First-principles data

We ran r2SCAN on r2SCAN+rVV10 geometries on a surface Cu atom (bonded to 7 Cu, and to Cl of the adsorbate; 0.1 Å above the adsorbate-free surface's top heavy atom; one of 4 alike) beside the adsorbed product of the step MoCl5 → MoCl4* + Cl* on bare Cu(110) (coverage 0.93 per nm²) (remark: the product may have lower forms) and found that its atoms-in-molecules (AIM) charge on Cu in the ground state is 0.16 e, its net Bader charge of the core-ionized copper atom, core-hole charge included is 0.63 e and its initial-state Cu 2p3/2 CLS range over like atoms (max − min) is 0.16 eV.